Calculated properties

1. BaPt₄Al₄, slab cut parallel to the (101) plane, thickness ≈ 8 Å, indices referred to the ordered cell, Ga substituted for the outermost Al: r²SCAN work function Φ 4.29 eV
2. La₄GeSb, slab cut parallel to the (001) plane, thickness t ≈ 9 Å (ordered-cell indices): vdW-DF3-opt2 work function Φ 3.74 eV
3. Hf2CSb (R-3m), (11-20) surface, 5.1 Å film: GGA-PBEsol work function Φ 4.19 eV
4. NbCo3Al2 (P4/mmm), (101) surface, 10.6 Å film: GGA-PBEsol work function Φ 4.18 eV
5. Sc₃Ta₂NbC₆, slab cut parallel to the (010) plane, ~14 Å thick ({11-20} of the parent hexagonal lattice): HISS work function Φ 3.98 eV
6. Nb₂Au, slab cut parallel to the (100) plane, approximately 8 Å thick, with Ta on the outermost Nb sites: AM05 work function Φ 3.33 eV
7. scheelite cerium niobate, (001) facet, 5.6 Å thick film: GGA-PBEsol work function Φ 3.46 eV
8. Ca3Pd2As4 (C2/m), (001) surface, 16.1 Å film: optB88-vdW work function Φ 4.32 eV
9. Sc₃GeTe₂ (C2/c, no. 15), (010) facet, 18.1 Å thick film: SOGGA work function Φ 3.59 eV
10. SrPd₂GaSn (P4/nmm, no. 129), (100) facet, 6.9 Å thick film: GGA-PBEsol work function Φ 3.69 eV
11. dimolybdenum carbide (P-31m, no. 162), (10-10) facet, 18.0 Å thick film: r²SCAN work function Φ 4.40 eV [experiment: Mo2C (phase not stated): work function = 4.74 eV]
12. RhPd, slab cut parallel to the (0001) plane, t_film ≈ 9 Å, surface ∥ parent {0001}_hex, Ni replacing the outermost Pd: PBEsol+SOC work function Φ 4.96 eV
13. Ti₂NbCN₂ (I4mm, no. 107), (100) facet, 7.6 Å thick film: BLYP work function Φ 2.73 eV
14. Ba₆IrPt (R-3, no. 148), (11-20) facet, 11.4 Å thick film: optB88-vdW work function Φ 2.39 eV
15. LaScTiIr₂ (I-4m2, no. 119), (100) facet, 8.5 Å thick film: GGA-PBEsol work function Φ 3.34 eV
16. RuRhNi₂ (I-4m2, no. 119), (100) facet, 3.6 Å thick film: HSE12s work function Φ 4.91 eV